Computed values

| Formula | Case | Theory | Remark | Excess specific resistance relative to the clean boundary [fΩ m²] | RA product [fΩ m²] | R̄ [%] | Landauer–Büttiker conductance per unit area [×10¹⁵ S/m²] |
|---|---|---|---|---|---|---|---|
| bcc W Σ13(510)[001] symmetric tilt GB with B solute | interstitial solute, areal density 1.3 nm⁻² | r2SCAN + Landauer transport | this method missed its lab check on pure metals' clean boundaries; may not be converged | -0.060 | 0.729 | 39.1 | 0.5359 |